| crystal | symmetry | case | theory | remark | result | expt. |
|---|---|---|---|---|---|---|
| Ni2FePdO6 | R3, rhombohedral | - | r2SCAN+U, harmonic | - | minimum Γ-point optical phonon frequency using r2SCAN with a Hubbard U correction (imaginary modes negative) 185 1/cm; max. phonon frequency at q = 0 (r2SCAN+U, without NAC) 589 1/cm; lowest phonon frequency at cell-doubling wave vectors (r2SCAN+U, negative if imaginary) 112 1/cm; largest imaginary phonon frequency (r2SCAN+U, reported as negative, 0 if none) 0 1/cm; highest r2SCAN+U phonon frequency 604 1/cm; mean phonon wavenumber at the r²SCAN+U level 361 1/cm | - |
| Cd2OTe | I-42d | - | Boltzmann equation in r2SCAN+rVV10 | - | fraction of the phonon thermal conductivity carried by interband tunneling at 300 K (r2SCAN BTE) 5.13 %; average phonon broadening relative to mode frequency at 300 K from the BTE with the r2SCAN functional 2.37 % | - |
| AgCuAl2Se4 | I-4, tetragonal | temperature: 300 | r²SCAN | - | lattice thermal conductivity κL in the c direction at 300 K from the phonon BTE with the r2SCAN functional 1.59 W/(m K); r2SCAN isotope effect P = (κ_pure − κ_nat)/κ_nat on the lattice thermal conductivity at 300 K 0.48 % | - |
| AgZn2O(BO3) | P21/c, monoclinic | carriers: holes | HSE06 | - | smallest eigenvalue of the HSE06 hole effective mass tensor 1.26 mₑ; maximum effective mass of holes over all directions with the HSE06 hybrid functional 7.30 mₑ; assured hole density-of-states effective mass (HSE06) 5.61 mₑ; p-type Fermi surface complexity factor calculated with the HSE06 hybrid functional 3.9; assured p-type complexity factor at the HSE06 level 3.2; HSE06 minimum direct VB1–VB2 splitting near the VBM 0.00 eV | - |
| YC | Fm-3m | - | r²SCAN | - | modulus of rigidity 66.1 GPa; modulus of elasticity 169 GPa | - |
| (210) A15 Nb3Ge surface | - | - | r²SCAN | - | E_surf 2.11 J/m^2 | - |
| TiO(SO4) | Pnma, orthorhombic | - | HSEsol | - | computed smallest direct gap 3.78 eV; density ρ 2.83 g/cc; energy relative to the most stable decomposition products -38 meV/atom | TiO(SO4) (orthorhombic, Pmn21): density = 2.96 g/cm³ |
| Mg2TiO2(BO3) | Pbam | - | r²SCAN | without scattering by spins | lattice contribution to the thermal conductivity along a at 300 K (Boltzmann transport, r2SCAN functional) 8.46 W/(m K); component of the lattice thermal conductivity tensor along b at 300 K (DFT-r2SCAN, BTE) 9.76 W/(m K); lattice thermal conductivity κL in the c direction at 300 K from the phonon BTE with the r2SCAN functional 23.39 W/(m K); isotopically pure average lattice thermal conductivity at 300 K (r2SCAN, BTE) 14.33 W/(m K); max. principal κL (300 K, BTE, r2SCAN) 23.39 W/(m K) | - |
| pyrochlore La2Ce2O7 | - | - | r²SCAN | - | density ρ 6.36 g/cc; energy relative to the most stable decomposition products 15 meV/atom; cohesive energy 6.93 eV atom⁻¹ | - |
| kesterite Cu2ZnGeS4 | I-4, tetragonal | - | Boltzmann equation in r2SCAN+rVV10 | - | fraction of the phonon thermal conductivity carried by interband tunneling at 300 K (r2SCAN BTE) 1.44 %; anisotropy factor κ_lat(max)/κ_lat(min) at T = 300 K from the BTE with the r2SCAN meta-GGA 1.02; minimum over directions of the lattice thermal conductivity κl at 300 K from r2SCAN Boltzmann transport 9.21 W/(m K); average phonon broadening relative to mode frequency at 300 K from the BTE with the r2SCAN functional 2.35 %; directionally averaged lattice thermal conductivity κL at 300 K from the r2SCAN phonon BTE 9.30 W/(m K) | - |
| AgZnGaTe3 | I-42d, tetragonal | - | r2SCAN+rVV10 | - | average volume per atom 29.4 Å³ per atom | - |
| defect chalcopyrite HgGa2S4 | I-4, tetragonal | - | a fit to the RPA's screening (on r2SCAN's bands) | - | range-separation parameter μ 1.24 Å⁻¹ | - |
| Ag3SnTe4 | I-42m, tetragonal | - | r2SCAN+rVV10 | - | average volume per atom 32.1 Å³ per atom | - |
| thortveitite-type Ca2As2O7 | - | - | HSE06 | - | computed smallest direct gap 5.69 eV; computed electronic band gap Eg with SOC included 5.69 eV | - |
| Na4TiO4 | P-1 | - | r2SCAN with the gap of HSE06, with independent particles | - | imaginary part of the film's refractive index at 532 nm 0.00; 532 nm refractive index (RI) of the film 1.71 | - |
| Ti6MoCo5 | Immm | - | r²SCAN | - | largest local moment 1.36 μ_B; net magnetization 0.22 T; spin polarization ratio at the Fermi energy (absolute value) 60 %; FM stabilisation energy against the most favourable competing order 52 meV per magnetic atom | - |
| V4O9 | Pnma | - | r2SCAN+U | - | ΔEf -2.37 eV atom⁻¹ | - |
| AgGe2Te3 | C2/m, monoclinic | - | r2SCAN+rVV10 | - | density ρ 6.22 g/cc; energy relative to the most stable decomposition products 58 meV/atom; cohesive energy 3.14 eV atom⁻¹; electronic density of states at the Fermi level N(EF) 0.08 per eV per atom | - |
| Y3SiO | Pnma | - | r²SCAN | - | average volume per atom 20.8 Å³ per atom | - |
| TbCoB | P4/nmm | - | r²SCAN | - | K0 93 GPa | - |
| CuNbO3F | P-1 | - | r²SCAN | - | energy of the first peak relative to the first inflection point 0.6 eV | - |
| Rb2CdSnS4 | I-42m | - | r2SCAN, on the structure from HSEsol | - | ε∞ (r2SCAN) 4.37 | - |
| quadruple perovskite SrCu3Sn4O12 | - | - | r2SCAN+U, with HSE06's ε∞ | - | static εr 12.2 | - |
| BeZnGe2As4 | I-4, tetragonal | - | r2SCAN's bands fitted to HSE06's (with spin-orbit coupling) | - | Eg used (HSE06+SOC) 1.19 eV | - |